Calculated properties

[HSE06 on r²SCAN geometries] amorphous indium gallium zinc oxide with an atomic ratio of In:Ga:Zn = 1:2:1, Ga atom (bonded to 4 O at 1.83 to 1.87 Å), defect-free, quenched sample 1 (remark: such values missed their lab check; a learned potential made the glass): quadrupole coupling C_Q of ⁷¹Ga = 8.4 MHz
[ωB97X-D3(BJ)] an intermediate of the gas-phase ligand exchange Ru(EtCp)(dmpd) + AlH3 → RuH(dmpd) + AlH2(EtCp), singlet, with both the old and the new bonds; dmpd: 2,4-dimethylpentadienyl: Ru-C distance (bond that the reaction breaks) = 2.46 Å, Ru-C Mayer bond order (bond that the reaction breaks) = 0.64, Al-H distance (bond that the reaction breaks) = 1.80 Å, Al-H Mayer bond order (bond that the reaction breaks) = 0.46, Ru-H distance (bond that the reaction forms) = 1.68 Å, Ru-H Mayer bond order (bond that the reaction forms) = 0.47
[CCSD(T)//ωB97X-D3(BJ)] the gas-phase dissociative ionization e⁻ + SbEtCl2 → SbCl2 + C2H5⁺ + 2 e⁻ (remark: not checked against measurements): thermochemical threshold energy at 0 K = 10.51 eV
[ωB97M-V without VV10//ωB97X-D3(BJ)] gaseous BF2(NH3), name: amminedifluoroboron: dipole moment = 5.71 D
[detailed balance with unit sticking on optB88-vdW//rev-vdW-DF2] adsorbed AlH3 on Mo(110) (remark: the same calculation in rev-vdW-DF2 missed its lab check on binding energies; some starts fell apart, so it may be short-lived): log10 of the desorption rate constant in s⁻¹ (200 °C) = -16.0, log10 of the desorption rate constant in s⁻¹ (300 °C) = -10.4, log10 of the desorption rate constant in s⁻¹ (400 °C) = -6.5
[DFT-r2SCAN] amorphous indium gallium zinc oxide with an atomic ratio of In:Ga:Zn = 3:1:1, Zn atom (bonded to 3 O; to 4 O without the defect; 2.00 Å from the defect) at an O vacancy (charge 0; the missing O was bonded to 1 In and 3 Zn; nearest metals In at 1.2 Å, Zn at 2.0 Å, Zn at 2.4 Å, Zn at 2.8 Å and Zn at 3.3 Å) (remark: not checked against measurements; a learned potential made the glass; with the core hole its sign may differ): initial-state Zn 1s binding-energy shift (relative to its element's mean in the defect-free film) = 0.77 eV, initial-state Zn 1s binding-energy shift (relative to the same atom without the defect) = 0.67 eV
[r²SCAN ΔSCF] glassy InGaZnO4, Zn atom (neighbours O at 1.99, 2.08, 2.14 and 2.21 Å; H at 1.72 Å; nearest metal In at 3.05 Å; 1.72 Å from the defect) at an O vacancy holding one H (charge -1; as H on metal; the missing O was bonded to 2 Ga and 1 Zn; nearest metals Ga at 1.9 Å, Zn at 2.1 Å, Ga at 2.7 Å, Ga at 3.1 Å and Zn at 3.4 Å) (remark: not checked against measurements; a learned potential made the glass; it may ionize in a larger cell; metals trap two of the electrons, and in HSE06 such forms are almost never as stable as charge +1; without the cell's charged background, about 0.2 eV higher per unit of positive charge): core-level Zn 2p binding-energy shift (relative to its element's mean in the defect-free film) = 0.12 eV
[DFT-HSE06] low quartz (silica), oxygen-germanium pair (O_i–Ge_Si), charge -1, spin 1/2, about C1 symmetry, nucleus: O with 1 Si at 1.60 Å and 1 Ge at 1.76 Å, 2.65 Å from the atom with the most spin: net p spin on the atom (in its PAW sphere) = -0.003 electrons
[ωB97M-V//ωB97X-D3(BJ)] the gas-phase protolysis CoCp(CO)2 + HCl → CoCl(CO)2 + CpH (remark: this method missed its lab check on activation energies): activation enthalpy at 298 K (from separated reactants, triplet path) = 51.3 kJ/mol
[r²SCAN+rVV10] MgCp2 adsorbed on bare Si0.5Ge0.5(100), with buckled dimers (p(2×2)), coverage 0.82 per nm², intact (remark: this method missed its lab check; partly dissociated, with a bond stretched by over 18%; one random arrangement of the alloy): adsorption energy (negative if bound) = -1.95 eV
[PBE0-D3(BJ)/SMD//B3LYP-D4 with no outer waters] aqueous conversion of [Cu(OH)3(H2O)] (square planar, singlet) to [Cu(OH)3(H2O)2] (square pyramidal, singlet), balanced by liquid water (remark: not checked against measurements): standard Gibbs energy change at 25 °C = 6.6 kJ/mol
[transition-state theory on optB88-vdW//r²SCAN+rVV10] bare Ge(100), with buckled dimers (p(2×2)), reaction Ge2H6 → GeH2(GeH3)* + H*, 1.28 nm² cell, gas at 10 Pa (remark: r2SCAN+rVV10 missed its lab check on sticking probabilities; a lower path may exist; with estimated vibrations): Arrhenius activation energy of the reaction from the adsorbed state (250 °C) = 0.54 eV, log10 of the rate constant of the reaction from the adsorbed state in s⁻¹ (250 °C) = 8.9, log10 of the reverse rate constant in s⁻¹ (250 °C) = 0.5, log10 of the forward rate per site in s⁻¹, ignoring the reverse reaction (250 °C) = 2.2
[DD-PBE0 on HSE06 geometries] monoclinic HfO2 (P21/c), interstitial N next to interstitial N, charge -1, spin 1/2, about Ci symmetry, nucleus: O with 3 Hf at 2.06 to 2.11 Å and 1 N at 2.34 Å, 2.34 Å from the atom with the most spin, mean of 2 alike: isotropic ¹⁷O hyperfine coupling a = -6.04 MHz, axial ¹⁷O hyperfine coupling b (A∥ = a + 2b) = -3.83 MHz, quadrupole coupling eQVzz/h of ¹⁷O = 2.25 MHz, net spin on the atom (in its Voronoi cell) = 0.025 electrons
[scalar-relativistic LDA] isolated system of one neutral yttrium atom and one neutral xenon atom, lowest electronic state found, relative to the separate atoms (remark: not checked against measurements): interaction energy (0.8 Å apart) = 621.8 eV, interaction energy (0.9 Å apart) = 399.2 eV, interaction energy (1 Å apart) = 268.5 eV, interaction energy (1.1 Å apart) = 185.5 eV, interaction energy (1.2 Å apart) = 129.9 eV, interaction energy (1.3 Å apart) = 91.89 eV
[RPBE//r²SCAN+rVV10] hydroxylated monoclinic ZrO2(001) surface with a bridging OH density of 7.5 nm⁻², reaction O-H* + Zr(NEtMe)4 → O-Zr(NEtMe)3* + HNEtMe (first ligand exchange), 1.07 nm² cell (remark: r2SCAN+rVV10 missed its lab check on barriers): overall barrier (largest rise from any state to a later one, desorption included) = 1.69 eV
[r²SCAN-D4//ωB97X-D3(BJ)] gas-phase dissociative electron attachment e⁻ + GeMe3F → GeMe2F + CH3⁻ (remark: not checked against measurements): thermochemical threshold energy at 0 K = 3.33 eV
[rev-vdW-DF2] Mo(NH3)F3* → MoF3* + NH3* on the Mo/N-terminated β-Mo2N(001) surface: Mo-N distance in the transition state (breaking bond) = 2.80 Å, magnitude of the transition state's imaginary frequency (rigid slab) = 113 cm-1, net Bader charge on the adsorbate in the transition state = -0.94 e, zero-point correction to the forward barrier = -0.04 eV
[CCSD(T)//PBE0-D3(BJ)] gas-phase reaction TaBr5 + H2O → TaBr4(OH) + HBr (remark: not checked against measurements): reaction enthalpy at 298 K = -5.2 kJ/mol
[DFT-r2SCAN] (001) silicon with a Si4O5N2 overlayer, Si dangling bond (backed by three Si, a model of the Pb1 centre) near the interface, 1.0 Å into the Si from interface 2, total charge 0, reaction: Si-H + HF → Si-F + H2 (remark: one path at one site in one model; only H's modes are counted; not checked against measurements): zero-point correction to the forward barrier (with hydrogen) = -0.120 eV, zero-point correction to the forward barrier (with deuterium) = -0.085 eV, zero-point correction to the reverse barrier (with hydrogen) = -0.034 eV, zero-point correction to the reverse barrier (with deuterium) = -0.024 eV, zero-point correction to the reaction energy (with hydrogen) = -0.087 eV, zero-point correction to the reaction energy (with deuterium) = -0.061 eV
[DFT-r2SCAN] interstitial N at the (113) twin boundary in C54 TiSi2, 2.79 solute atoms per nm², with a the shortest axis and c the longest: shortest N-Si distance = 1.81 Å, shortest N-Ti distance = 2.01 Å, Bader charge of the N solute = -2.07 e, expansion normal to the boundary, relative to the clean one = 0.11 Å
[DFT-PBEsol] Cl substituting for Mo at the coincidence interface of tetragonal MoSi2(110) with bcc Ta(110), one solute atom per 1.06 nm², matched at 3:7 surface cells, rotated by 24.7°, Ta strained by 1.4% and -3.1% (remark: the same calculation in r2SCAN missed its lab check; an idealized interface, with no sites tried inside the Ta; a lower, rearranged form isn't counted; the conductor would break within itself first): Rice-Wang change in the work of separation per solute atom (negative if embrittling) (solute on the Ta fracture surface) = -4.92 eV
[transition-state theory on r²SCAN+rVV10] amorphous Si3N4 with 4.3 NH2 and 4.3 NH per nm², reaction N-H* + PH3 → N-PH2* + H2, 1.16 nm² cell, gas at 10 Pa (remark: this method missed its lab check on sticking probabilities; its edge-sharing tetrahedra may be unusually reactive; one patch of a glass that a learned potential made; the slab has a lower form): log10 of the prefactor of the reaction from the adsorbed state in s⁻¹ (250 °C) = 10.9, log10 of the rate constant of the reaction from the adsorbed state in s⁻¹ (250 °C) = -11.3
[harmonic transition-state theory on optB88-vdW//rev-vdW-DF2] reaction Al(CH3CH(CH2)CH3)2(Cp)* → Al(CH3CH(CH2)CH3)2* + (Cp)* on Al-terminated γ-TiAl(110) (remark: the same calculation in rev-vdW-DF2 missed its lab check on barriers; no saddle was found on the path): log10 of the backward rate constant in s⁻¹ (300 °C, per site at unit coverages) = 5.8, log10 of the reaction probability per collision from the gas (300 °C) = 0.0
[transition-state theory on rev-vdW-DF2//r²SCAN+rVV10 (no better than guessing on published processes)] bare TiN(100) versus methylated amorphous SiO2 (a model of SiOCH), with 2.8 Si-CH3 and 1.4 OH per nm², initial uptake of bis(ethylcyclopentadienyl)ruthenium after the inhibitor trimethoxy(phenyl)silane (100 Pa; a full layer wherever it stays), precursor at 10 Pa (remark: this method missed its lab check on sticking probabilities; first steps on ideal surfaces, not a film's selectivity; one patch of a glass that a learned potential made; the limits are for a further step that takes 1 s or no time; the slab may have a lower form; this approach missed its lab check on selectivity; uptake on SiOCH may be too high; uptake on TiN(100) may be too low): lower limit of log10 of the uptake rate on TiN(100) over that on SiOCH (250 °C) = 9.2, lower limit of log10 of the uptake rate on TiN(100) over that on SiOCH (350 °C) = 7.1, upper limit of log10 of the uptake rate on TiN(100) over that on SiOCH (250 °C) = 12.3, upper limit of log10 of the uptake rate on TiN(100) over that on SiOCH (350 °C) = 9.7
[PBE0-D3(BJ)//ωB97X-D3(BJ)] the gas-phase dissociative ionization e⁻ + GaOF → GaO + F⁺ + 2 e⁻ (remark: not checked against measurements): thermochemical threshold energy at 0 K = 21.92 eV
[DFT-r2SCAN] amorphous In-Ga oxide (In:Ga = 1:5), Ga atom (bonded to 4 O at 1.84 to 1.94 Å), defect-free, quenched sample 2 (remark: such values missed their lab check; a learned potential made the glass): quadrupole coupling C_Q of ⁷¹Ga = 12.6 MHz, field-gradient asymmetry η = 0.85
[LAK + Landauer transport] interstitial O at the asymmetric 35.4° grain boundary (1 -4 1)/(-11 -4 5) (Σ27) in fcc Rh, site ranked 18 of 146 from the most stable by a learned potential, 1.09 solute atoms per nm² (remark: the same calculation in r2SCAN missed its lab check on pure metals' clean boundaries): specific resistance added to the clean boundary's = 0.019 fΩ m², specific resistance = 0.452 fΩ m², mean electron reflection probability (incident from the (1 -4 1) grain) = 52.0 %, mean electron reflection probability (incident from the (-11 -4 5) grain) = 51.6 %, Landauer conductance per area = 1.146 ×10¹⁵ S/m²
[r²SCAN-D4//ωB97X-D3(BJ)] gas-phase dissociation MoO(Me-amd) → Mo(Me-amd) + O, Me-amd: N,N'-dimethylacetamidinato (remark: not checked against measurements): bond dissociation energy at 0 K = 7.24 eV
[a collision-limit estimate on ωB97M(2)//PBE0-D3(BJ)] gas-phase reaction ZrCl3(StBu) → ZrCl3 + StBu (remark: not checked against measurements): log10 of an upper bound on the high-pressure rate constant in s⁻¹ (200 °C) = -19.9, log10 of an upper bound on the high-pressure rate constant in s⁻¹ (300 °C) = -13.1, log10 of an upper bound on the high-pressure rate constant in s⁻¹ (400 °C) = -8.3
[harmonic transition-state theory on rev-vdW-DF2] CCCHCO* dissociation to CHCC* + CO* on CoSi2(111)-Si (remark: this method missed its lab check on barriers): log10 of the forward rate constant in s⁻¹ (200 °C) = 3.0, log10 of the forward rate constant in s⁻¹ (300 °C) = 4.9, log10 of the forward rate constant in s⁻¹ (400 °C) = 6.2, log10 of the backward rate constant in s⁻¹ (300 °C, per site at unit coverages) = 2.1
[DFT-r2SCAN] Cu (Fm-3m), Ti on Cu's site at the coherent twin boundary on (111) (remark: this method missed its lab check): change in the fault energy per 1% of sites (estimated for a dilute random solution) = 0.6 mJ/m²
[r²SCAN + T-matrix and Boltzmann transport] alpha-aluminum oxide (R-3c), substitutional hydrogen on the oxygen site, charge +1, no free-carrier scattering, 1e20 defects/cm³, 300 K, relaxation-time approximation (remark: this method missed its lab check on dopants that give free carriers; the defect's scattering is probably a little low): phonon frequency (below which 50% of the heat is carried) = 4.7 THz, phonon mean free path (below which 50% of the heat is carried) = 57 nm